Calculated properties

formula & symmetry & system & functional & remark & result \\
\hline
amorphous SiO2 surface with 1.4 free OH/nm² & - & etch step (*O)3SiF + HF(g) + NH3(g) → (*O)2SiF2 + *OH + NH3(g) (HF breaking the Si-O back bond, with NH3 as the proton's relay), attack on the 1.66 Å bond of the Si with pre-reaction bonds to F (1.58 Å) and O (1.62, 1.64, 1.66 Å), in a cell of 1.45 nm² & RPBE//r2SCAN+rVV10 & r2SCAN+rVV10 missed its lab check on barriers; a barrierless path may exist; a higher saddle may lie on the way; one patch of a glass that a learned potential made; one site of one small amorphous model; the saddle covers only a later part of the step; the saddle covers only part of the step; the surface is metastable, as it has a lower form & reverse barrier from the adsorbed products 1.02 eV \\
SnS2 & P-3m1 & 1T polytype, pulled in tension in the [2-1-10] direction, other stresses relaxed & r2SCAN+rVV10 & - & lowest phonon frequency at 15% tensile strain (small-supercell wavevectors, translational modes excluded, negative if imaginary) 1.25 THz \\
pristine β-Ga2O3(010) & - & surface O atom (bonded to 3 Ga; level with the adsorbate-free surface's top heavy atom) beside reacted HCl (split into Cl (on Ga) and H (on O)), at a coverage of 0.73/nm² & HSE06 ΔSCF on r2SCAN+rVV10 geometries & its lab check passed, but had no case like this; the surface is metastable, as it has a lower form; other products may be lower & BE(O 1s) relative to E_vac of the surface prior to adsorption (single-line experimental calibration) 536.52 eV; O 1s binding energy shift relative to the substrate peak 0.23 eV \\
diamond cubic Si & - & Bi-vacancy complex (Vac_Si–Bi_Si), most favourable atomic arrangement for each defect charge & HSE & the spin is unsure & relaxation volume (charge state +1, electron reservoir at the VBM) 2.4 Å^3; relaxation volume in charge state +1 with the Fermi level at the conduction band minimum -0.4 Å^3; lowest (most negative or least positive) strain derivative of the formation energy among defect orientations, (001) biaxial tension, charge state +1, Fermi level at the valence band maximum -23 meV/%; upper bound over defect orientations of the formation energy change per unit tensile biaxial strain in the (001) plane, charge +1, Fermi level at VBM -10 meV/%; rate of change of the formation energy with uniaxial-stress tensile strain along [110], q = +1, Fermi energy at the valence band edge, lowest value over orientations -60 meV/%; strain coefficient of the formation energy (tension positive) for uniaxial loading along [110] with free lateral relaxation, most positive over orientations, charge +1, Fermi level at EV 50 meV/% \\
non-crystalline In–Ga–Zn oxide with [In]:[Ga]:[Zn] = 1:4:1 & - & O atom (bonded to 2 Ga and 2 Zn; 2.69 Å from the defect) at an O vacancy holding one H (charge -1; as H on metal; the missing O was bonded to 1 In, 1 Ga and 2 Zn; nearest metals Zn at 1.9 Å, Zn at 2.0 Å, Ga at 2.2 Å, In at 2.2 Å and Ga at 3.4 Å) & LAK on r2SCAN geometries & such values missed their lab check; a learned potential made the glass; metals trap two of the electrons, and in HSE06 such forms are almost never as stable as charge +1; includes a lasting rearrangement of the glass; the sign means little, as η is near 1 & nuclear quadrupole coupling constant C_Q of ¹⁷O 3.37 MHz \\
Ru2Al3 & I4/mmm & iron impurity atoms dissolved, chemical potentials bounded by the elemental phases or spontaneous vacancy formation, competing compounds not considered & optB86b-vdW on r2SCAN geometries & the same calculation in r2SCAN missed its lab check; this route is in doubt & activation energy for Ru-vacancy-mediated diffusion at equilibrium under Ru-rich conditions, referenced to the most stable site 6.00 eV; equilibrium activation energy Q for diffusion via Al vacancies in the Ru-rich limit, measured from its lowest-energy site 2.53 eV; equilibrium activation energy Q for diffusion via Ru vacancies in the Al-rich limit, measured from its lowest-energy site 3.53 eV; activation energy for Al-vacancy-mediated diffusion at equilibrium under Al-rich conditions, referenced to the most stable site 5.63 eV \\
Al3Ti & I4/mmm & self-supporting film (orientation (112), thickness 2.97 nm), D022 structure, 13 atomic planes, 300 K, transport direction [11-1] & r²SCAN & not checked against measurements; magnetic here, unlike the bulk, perhaps spuriously; functionals differ widely on its moments & width-normalised ballistic conductance for a chemical potential shift of -0.2 eV 16.1 G₀/nm; width-normalised ballistic conductance for a chemical potential shift of -0.1 eV 14.9 G₀/nm; width-normalised ballistic conductance for a chemical potential shift of +0.1 eV 13.0 G₀/nm; width-normalised ballistic conductance for a chemical potential shift of +0.2 eV 11.6 G₀/nm \\
zircon (ZrSiO4) & - & substitutional Y on the Zr site (Y_Zr), charge 0, spin 1/2, about C1 symmetry, nucleus: O with 1 Si at 1.66 Å and 2 Zr at 2.13 to 2.83 Å, with the most spin & DD-PBE0 on HSE06 geometries & the defect's images may have set the spin's place & ¹⁷O A_iso -55.2 MHz; ¹⁷O anisotropic HFCC A_aniso (A∥ = A_iso + 2A_aniso) -91.6 MHz; e²qQ/h for ¹⁷O -9.71 MHz; net spin within the atom's Voronoi cell 0.568 electrons \\
bare (110)-oriented tungsten surface & - & C atom (in CH3; bonded to 3 H, and to 3 W of the surface) of reacted Pt(MeCp)Me3 (split into C8H13Pt (on W) and CH3 (on W)), at a coverage of 0.88/nm² & PBEsol ΔSCF on r2SCAN+rVV10 geometries & not checked against measurements; other products may be lower & C 1s binding energy plus the adsorbate-free surface's work function, minus the 1s binding energy of C bonded to 3 H and Pt in gas-phase Pt(MeCp)Me3 -0.21 eV \\
protolytic elimination of HF from AlF2I + HI to form AlFI2 in the gas phase & - & - & PBE0-D3(BJ)//ωB97X-D3(BJ) & - & H(products) − H(reactants) at 298 K 26.4 kJ mol⁻¹ \\
MgO & Fm-3m & H–Al defect pair (H_i–Al_Mg), charge 0, Cs symmetry, local vibrational mode: the 3rd highest of 4 & r²SCAN & - & fraction of the mode's kinetic energy localized on the defect's H atom 0.95; normalized kinetic energy distribution (KED) weight in the mode for a neighboring O atom 1.79 Å away from the defect's Al 0.03; angle between ⟨111⟩ and the displacement of the defect H atom 11 ° \\
Ti substituting for W at the coincidence interface of tetragonal WSi2(110) with Ti-terminated TiN(111) & - & solute at the most open of the W sites, 0.71 nm² of interface per solute, matching 4:9 surface unit cells, rotated 0.2°, TiN at 1.2% and 0.4% strain & r²SCAN & not checked against measurements; an idealized interface, with no sites tried inside the TiN & solute segregation energy, referenced to a substitutional site in bulk WSi2 (negative values favour segregation) -0.11 eV \\
Al vacancy near the interface of pseudomorphic Al0.5Ga0.5N on GaN(0001) & - & 1.6 Å into the Al0.5Ga0.5N from interface 1, the Ga face, (0001), of GaN against Al0.5Ga0.5N, at a site bonded to 4 N, Fermi level at the VBM of GaN, against fcc Al & HISS & one site in one model; a broken-symmetry spin state; a hybrid's energy for a metal is a doubtful reference; not checked against measurements & formation energy of the +1 charge state 8.57 eV \\
single Ru_Si defect 5.6 Å beneath the Si-terminated ZrSi2(021) surface & - & c < a < b setting, Ru moves off the lattice site on relaxation & rev-vdW-DF2 & - & nearest Ru–Zr separation 2.84 angstrom \\
α-GaN & - & Mn–Mg defect pair (Mn_Ga–Mg_Ga), most favourable atomic arrangement for each defect charge & DD-r2SCAN & not checked against measurements & defect relaxation volume for q = 0 2.4 Å^3; rate of change of formation energy with (001) in-plane biaxial tensile strain at charge 0 -101 meV/%; dE_f/dε for uniaxial stress ∥ [100] (ε > 0 in tension, q = 0, min. over orientations) -73 meV/%; highest slope of formation energy vs. tensile strain among defect orientations, uniaxial stress along [100], charge 0 -14 meV/% \\
amorphous ternary oxide containing indium and gallium in a mole ratio of 3 to 1 & - & O atom (neighbours In at 2.09 Å (which has 5 O), In at 2.14 Å (6 O), In at 2.20 Å (6 O), In at 2.31 Å (6 O)), defect-free quenched configuration #8, spectral broadening 1 eV, measured ZnO peak used as the energy calibration standard & LAK with a full core hole on r2SCAN geometries & not checked against measurements; a learned potential made the glass & O K-edge absorption intensity at the top of peak 1 of 2 (as a cross section) 1.13 Mb; O K-edge absorption cross section at the 2nd of 2 peaks 0.86 Mb \\
monoclinic ZrO2 & - & Ga–Cl defect pair (Ga_Zr–Cl_O), charge -1, spin 1/2, on the O site with 3 Zr at a mean 2.09 Å, about C1 symmetry, nucleus: Zr with 6 O at 2.12 to 2.29 Å and 1 Cl at 2.51 Å, with the most spin & DD-PBE0 on HSE06 geometries & this charge is never the stable one & net spin within the atom's Voronoi cell 0.352 electrons \\
the reaction Si2Cl6* → 2 SiCl3* on Ni/Si-terminated NiSi(111) precovered with 1.9 Me-amd per nm² & - & 1.54 nm² cell, Me-amd: N,N'-dimethylacetamidinate & RPBE//rev-vdW-DF2 & the search may have missed a lower arrangement of the layer; only an estimate, as no saddle converged; the clean surface's cell may differ in width; the clean surface's value is doubtful & transition-state energy relative to that on the clean surface, both referenced to the gas phase 0.30 eV \\
non-crystalline In–Ga–Zn oxide with [In]:[Ga]:[Zn] = 1:2:1 & - & O atom (bonded to 1 In, 1 Ga and 2 Zn; 3.00 Å from the defect) at an O vacancy (charge 0; the missing O was bonded to 2 In and 1 Ga; nearest metals Zn at 1.5 Å, Ga at 1.8 Å, In at 2.2 Å, In at 2.4 Å and In at 3.7 Å) & r²SCAN & not checked against measurements; a learned potential made the glass; with the core hole its sign may differ & initial-state ΔBE(O 1s) vs. the O mean in the defect-free film 0.21 eV; initial-state chemical shift of the O 1s XPS binding energy from the same atom's defect-free value 0.03 eV \\
SiO2 on Si0.75Ge0.25(001) pseudomorphic to Si & - & Ge atom (bonded to 3 Si at 2.42 to 2.58 Å; 2.0 Å from the defect's centre; 6.3 Å into the Si0.75Ge0.25 from the interface) at a Ge vacancy (charge 0; 7.7 Å into the Si0.75Ge0.25 from the interface) in a stack & HSE06 ΔSCF & atoms' shifts narrowly missed their lab check; one small model of the interface; the alloy is an ordered stand-in & shift in the germanium 2p core-electron binding energy from its mean inside the pristine Si0.75Ge0.25 0.07 eV \\
OH-terminated m-HfO2(-111) (terminal OH: 2.3 nm⁻², bridging OH: 2.3 nm⁻²) & - & Br atom (bonded to Si) of intact adsorbed SiBr4, at a coverage of 0.76/nm² & r2SCAN+rVV10 & partly dissociated, with a bond stretched by over 18%; at best metastable, as a reacted form is lower & r(Br-Si) 2.30 angstrom; z coordinate relative to the highest non-hydrogen atom of the slab without adsorbate 2.9 angstrom \\
Mo in place of one Co atom in the top plane of the Co/Si-terminated CoSi2(110) surface & - & - & rev-vdW-DF2 & this method missed its lab check on pure metals; reference state: metastable, as the impurity lies lower away from the site & seg. energy (ref. like site at depth 3.8 Å, negative favors this site) -0.85 eV \\
H3O⁺ acid hydrolysis of the Si-H bond in Si(SiH3)(OH)2-H in aqueous solution (Si cluster model) & - & direct mechanism with no adduct intermediate, 3 additional explicit waters, etchant concentration 1 mol/L & PBE0-D3(BJ)/SMD//B3LYP-D4 & this method missed its lab check; probably too high, as the hydronium must stay beside the bond & ΔG(separated reactants → reactant complex) at 25 °C 24.0 kJ mol⁻¹; ΔG‡ vs. separated reactants (Si–O formation, Si–H cleavage, 2 H transfers, 25 °C) 104.5 kJ mol⁻¹; Gibbs free energy of the product complex relative to the separated reactants at 25 °C -41.8 kJ mol⁻¹ \\
rutile SnO2 & P42/mnm & In on Sn's site next to In on Sn's site, charge 0, spin 1, about Cs symmetry, nucleus: O with 2 Sn at 2.16 to 2.18 Å and 1 In at 2.30 Å, 3.33 Å from the atom with the most spin & HSE & - & ¹⁷O A-tensor eigenvalue of smallest magnitude 39.8 MHz; ¹⁷O A-tensor eigenvalue of intermediate magnitude 40.5 MHz; ¹⁷O A-tensor eigenvalue of largest magnitude -157 MHz; core-polarization contribution to the ¹⁷O isotropic hyperfine coupling constant 56.4 MHz \\